Computed values

[r²SCAN+rVV10//rev-vdW-DF2] layer of Br adatoms on the Si-terminated (10-11) surface of hexagonal MoSi₂, slab cell with a surface area of 1.07 nm² (remark: not checked against measurements; the surface itself rearranges): E_f per adsorbate at 1.9 nm⁻² (average, referenced to Br₂(g)) = -2.03 eV, E_f per adsorbate at 5.6 nm⁻² (average, referenced to Br₂(g)) = -1.80 eV, E_f per adsorbate at 6.6 nm⁻² (average, referenced to Br₂(g)) = -1.76 eV, E_f per adsorbate at 7.5 nm⁻² (average, referenced to Br₂(g)) = -1.71 eV, E_f per adsorbate at 8.4 nm⁻² (average, referenced to Br₂(g)) = -1.67 eV
[optB88-vdW//rev-vdW-DF2] adlayer of CoCp on Co(0001), slab cell with a surface area of 0.85 nm² (remark: not checked against measurements): adsorbate formation energy averaged over the layer, 1.2 nm⁻², with chemical potentials set by Co(s), CH₄(g) and H₂(g) = 5.10 eV, adsorbate formation energy averaged over the layer, 3.5 nm⁻², with chemical potentials set by Co(s), CH₄(g) and H₂(g) = 5.18 eV, adsorbate formation energy averaged over the layer, 4.7 nm⁻², with chemical potentials set by Co(s), CH₄(g) and H₂(g) = 5.66 eV
[rev-vdW-DF2] Mo(111) with an adlayer of Br atoms, slab cell with a surface area of 1.2 nm²: E_f per adsorbate at 10.0 nm⁻² (average, referenced to Br₂(g)) = -2.17 eV
[RPBE//rev-vdW-DF2] an adlayer of SiH on Si-terminated NbSi2(10-12), 1.53 nm² cell (remark: not checked against measurements; the surface itself rearranges; at best metastable in rev-vdW-DF2): average formation energy per adsorbate with respect to SiH₄ and H₂ gases, 15.0 adsorbates/nm² = 0.27 eV
[rev-vdW-DF2] layer of Pt adatoms on Si-terminated PtSi (011) (axes b < a < c), slab cell with a surface area of 1.58 nm² (remark: not checked against measurements): mean energy of formation per adsorbate from Pt(s) at 0.6 per nm² = 0.51 eV
[optB88-vdW//rev-vdW-DF2] layer of O adatoms on Si-terminated IrSi (011) (axes b < a < c), slab cell with a surface area of 1.57 nm² (remark: not checked against measurements; the surface itself rearranges; may be far too high, as forms that rebuild the surface were set aside): E_f per adsorbate at 14.0 nm⁻² (average, referenced to O₂(g)) = -2.48 eV, E_f per adsorbate at 14.6 nm⁻² (average, referenced to O₂(g)) = -2.36 eV
[rev-vdW-DF2] atomic F overlayer on the Al-Ir co-terminated (110) face of IrAl, slab cell with a surface area of 1.02 nm² (remark: not checked against measurements): E_f per adsorbate at 1.0 nm⁻² (average, referenced to F₂(g)) = -3.35 eV
[rev-vdW-DF2] adsorbed layer of iodine atoms on the Si termination of C49-TiSi₂(021) (lattice constants a < c < b), slab cell with a surface area of 1.36 nm² (remark: not checked against measurements; the surface itself rearranges): E_f per adsorbate at 8.8 nm⁻² (average, referenced to I2(g)) = -1.07 eV